formula	symmetry	system	theory	remark	result
HfF₃I···SiH₂FI product complex formed by gas-phase ligand exchange between HfF₄ and SiH₂I₂	-	singlet	PBE0-D3(BJ)//ωB97X-D3(BJ)	not checked against measurements	enthalpy at 298 K relative to the separated reactants -41.4 kJ/mol
gaseous P(OMe)3	-	name: trimethoxyphosphine	binary-encounter-Bethe (BEB) theory on G0W0 levels//ωB97X-D3(BJ)	not checked against measurements	electron-impact ionization rate coefficient (Maxwellian electrons, kT = 2 eV) 3.3e-16 m³/s; electron-impact ionization rate coefficient (Maxwellian electrons, kT = 3 eV) 2.8e-15 m³/s; electron-impact ionization rate coefficient (Maxwellian electrons, kT = 5 eV) 1.9e-14 m³/s; electron-impact ionization rate coefficient (Maxwellian electrons, kT = 10 eV) 1.1e-13 m³/s
amorphous InGaO_x (In/Ga = 2/1)	-	In atom (with a share of the trapped electrons; neighbours O at 2.19, 2.22, 2.26, 2.29 and 2.64 Å; nearest metal Ga at 2.66 Å; 1.75 Å from the defect) at an O vacancy (charge 0; the missing O was bonded to 1 In and 2 Ga; nearest metals In at 1.8 Å, Ga at 1.8 Å, Ga at 2.7 Å, Ga at 3.0 Å and In at 3.6 Å)	HSE06 ΔSCF on r2SCAN geometries	not checked against measurements; a learned potential made the glass; the structure isn't a minimum in HSE06; it may ionize in a larger cell	core-level In 3d binding-energy shift (relative to its element's mean in the defect-free film) -0.60 eV
Si diffusion along the Σ5 (210)[001] symmetric tilt grain boundary in bcc W	-	-	DFT-PBEsol	the same calculation in r2SCAN missed its lab check; may depend on the cell's width	activation energy including any defect formation (along [001]) 3.45 eV; activation energy in the easiest direction minus the bulk's -1.53 eV; activation energy in the easiest direction minus the bulk's, plus the segregation energy -3.59 eV
intermediate in the aqueous cleavage of the Si-O bond of Si(OSiH3)2(OH)-OH (a cluster model of SiO2) by OH⁻	-	3 further explicit waters, etchant at 1 mol/L, associative path; at this point: adduct	ωB97M-V/SMD//B3LYP-D4	-	Si-O Wiberg bond order (bond to the leaving group) 0.55; intrinsic atomic orbital charge on the central Si 1.85 e; intrinsic atomic orbital charge on the leaving O -0.90 e
CH₂C on Al/Rh-terminated RhAl(110) in the presence of preadsorbed AlCl (4.9 × 10¹⁴ cm⁻²)	-	1.01 nm² cell	RPBE//rev-vdW-DF2	the same calculation in rev-vdW-DF2 missed its lab check on clean surfaces	formation energy (against CH4(g) and H2(g)) 3.72 eV; change in adsorption energy from the clean surface (positive if weaker) 0.36 eV
Si₂N₂O	Cmc2₁	F(O) center, net spin 1 μB at charge 0 and 0 μB at charge -1, in a metastable form at charge -1	HISS + one-dimensional multiphonon theory with HSE06 coupling	one charge is never the lowest (negative U); such values missed their lab check badly, and real capture can be far faster	direct multiphonon capture cross-section at 300 K (electron capture at charge 0) 7.4e-15 cm²
aqueous scission of the gallium–nitrogen bond in GaCl₂(H₂O)-NHGa(OH)₂(H₂O) (a molecular model for GaN) by HF in the presence of H₃O⁺	-	3 further explicit waters, etchant at 1 mol/L, its parts already together, a path on which the metal first binds the new group	PBE0-D3(BJ)/SMD//B3LYP-D4	this method missed its lab check; includes the metal's uptake of water; the metal may hold too few waters; forms with a further bridge, which can be much lower, were left out	Gibbs energy of the reactant complex relative to the separated reactants (25 °C) -30.0 kJ/mol; Gibbs energy of the first transition state relative to the separated reactants (Ga-F forms, 25 °C) -10.6 kJ/mol; Gibbs energy of the intermediate relative to the separated reactants (with the bond whole and a new group other than water on the metal, 25 °C) -34.9 kJ/mol; Gibbs energy of the second transition state relative to the separated reactants (Ga-N breaks, 25 °C) 33.6 kJ/mol; Gibbs energy of the product complex relative to the separated reactants (25 °C) -54.5 kJ/mol